CaAl<sub>2</sub>TeO<sub>6</sub> (No. 15) was studied in DFT-r2SCAN, where its average Bader charge of Ca equals 1.61 e, its average Bader charge of Al equals 2.57 e, its average Bader charge of Te equals 2.44 e and its average Bader charge of O equals -1.53 e.
Within DFT-r2SCAN, Ba3Ni(CN)3 (P63/m) is found to have an average Bader charge of Ba of 1.38 e, an average Bader charge of Ni of 0.13 e, an average Bader charge of C of 0.30 e and an average Bader charge of N of -1.70 e.
NaAuSe2 (P21/c) was studied in DFT-r2SCAN, where its average Bader charge of Na equals 0.86 e, its average Bader charge of Au equals 0.16 e and its average Bader charge of Se equals -0.51 e.
Within DFT-r2SCAN, LaPdGa<sub>2</sub>Ge (No. 44) is found to have an average Bader charge of La of 1.49 e, an average Bader charge of Pd of -0.77 e, an average Bader charge of Ga of -0.05 e and an average Bader charge of Ge of -0.62 e.